Simulation summary

tetragonal Bi2GdO4Br in P4/mmm, #123 (temp. 600 K) was studied in r2SCAN, where its phonon thermal conductivity in the a direction inside one 100 nm grain equals 3.6 W/m-K, its lattice thermal conductivity κ_L of an individual 100 nm crystallite along the b axis equals 3.6 W/m-K and its lattice thermal conductivity along the c axis within a single 100 nm grain equals 0.56 W/m-K.
Within r2SCAN, Dy2O2S in P-3m1 (at 300 K) is found to have a heat-carrier mean free path (median) of 62 nm, a median group velocity v_g of the heat carriers of 2.6 km/s and a median τ_ph (heat carriers) of 23 ps.
Holes in CaH4P2O8 in P-1 was studied in r2SCAN + spin-orbit coupling (remark: The holes are so heavy that they may hop rather than move in bands, which the calculation assumes), where its thermoelectric power (TEP) at 900 K with doping of 1e+18 per cubic centimetre equals 852 μV/K, its thermoelectric power (TEP) at 900 K with doping of 1e+19 per cubic centimetre equals 654 μV/K, its thermoelectric power (TEP) at 900 K with doping of 1e+20 per cubic centimetre equals 455 μV/K and its thermoelectric power (TEP) at 900 K with doping of 1e+21 per cubic centimetre equals 257 μV/K.
Electrons in Ba5SrS6 in C2/m was studied in HSE06 + spin-orbit coupling, where its maximum S²σ/τ at 300 K equals 11 ×10¹⁰ W/(m K² s), its maximum S²σ/τ at 600 K equals 28 ×10¹⁰ W/(m K² s) and its maximum S²σ/τ at 900 K equals 48 ×10¹⁰ W/(m K² s).
The F 1s core level of orthorhombic BaTeF6 in Fdd2, #43 (reference: LiF, in space group 225) was studied in r2SCAN, where its core-level ΔE_b equals 0.63 eV, its initial-state term of the binding energy shift ΔE_B equals 1.76 eV and its final-state relaxation component of ΔBE equals -1.13 eV.
Ca2Sb in I4/mmm (at 300 K) was studied in r2SCAN+rVV10, where its heat-carrier mean free path (median) equals 20 nm, its median group velocity v_g of the heat carriers equals 2.5 km/s and its median τ_ph (heat carriers) equals 8.3 ps.
Within r2SCAN+rVV10, tetragonal Cd2SeS in P-4m2, #115 is found to have a Cd-projected mean phonon frequency of 99 cm-1, a Se-projected mean phonon frequency of 151 cm-1 and a S-projected mean phonon frequency of 245 cm-1.
monoclinic AsS2 in C2/m, #12 was studied in r2SCAN+rVV10 (remark: has imaginary modes), where its minimum phonon frequency (negative if imaginary) equals -120 cm-1 and its highest lattice vibrational frequency equals 486 cm-1.
monoclinic Ba2CuB2O6 in C2/m, #12 was studied in r2SCAN and HSE06, where its ε_s equals 9.0.
Within r2SCAN+U, CaFe2Ti2(PO4)6 in R3 is found to have a one-dimensional r.m.s. amplitude of vibration of calcium atoms at 0 K of 0.060 angstrom, a one-dimensional r.m.s. amplitude of vibration of iron atoms at 0 K of 0.039 angstrom, a one-dimensional r.m.s. amplitude of vibration of titanium atoms at 0 K of 0.039 angstrom, a one-dimensional r.m.s. amplitude of vibration of phosphorus atoms at 0 K of 0.040 angstrom and a one-dimensional r.m.s. amplitude of vibration of oxygen atoms at 0 K of 0.060 angstrom.
Within r2SCAN+U, orthorhombic Cr2MgO6 in Amm2, #38 is found to have a vibrational Helmholtz energy A_vib at 50 K of 81 meV atom⁻¹, a vibrational Helmholtz energy A_vib at 100 K of 79 meV atom⁻¹, a vibrational Helmholtz energy A_vib at 200 K of 70 meV atom⁻¹, a vibrational Helmholtz energy A_vib at 298 K of 55 meV atom⁻¹, a vibrational Helmholtz energy A_vib at 600 K of -24 meV atom⁻¹ and a vibrational Helmholtz energy A_vib at 1000 K of -181 meV atom⁻¹.
Within r2SCAN+rVV10, anorpiment (As2S3) in P-1 (at 300 K) is found to have a median v_g (heat carriers, highest-κ direction) of 1.6 km/s and a median relaxation time τ of the heat carriers in the direction of maximum thermal conductivity of 8.5 ps.